LAK ΔSCF on r2SCAN geometries gives an O atom (neighbours Ga at 1.85 Å (which has 4 O), Ga at 1.88 Å (4 O), Ga at 1.89 Å (5 O); 3.83 Å from the defect) at an O vacancy (charge +2; the missing O was bonded to 1 In and 2 Ga; nearest metals Ga at 2.1 Å, In at 2.1 Å, Ga at 2.6 Å, Ga at 3.0 Å and In at 3.5 Å) in amorphous phase of In-Ga-Zn-O with 1:4:1 cation stoichiometry (remark: not checked against measurements; a learned potential made the glass; without the cell's charged background, about 0.2 eV higher per unit of positive charge) a ΔEB(O 1s) with respect to the pristine-film O average of 0.66 eV.